Computed values

| formula | case | functional | remark | log10 of the rate constant in s⁻¹ (200 °C) | log10 of the rate constant in s⁻¹ (300 °C) | log10 of the rate constant in s⁻¹ (400 °C) |
|---|---|---|---|---|---|---|
| H migration (outward) at Al₃Ta(110) (Al termination) | hydrogen coverage 1.4 nm⁻², from the most favorable site 2.15–4.3 Å beneath the surface to the most favorable one at most 2.15 Å beneath it, neglecting quantum tunneling | RPBE + harmonic transition-state theory on rescaled rev-vdW-DF2 geometries and vibrations | not checked against measurements | 9.3 | 9.9 | 10.4 |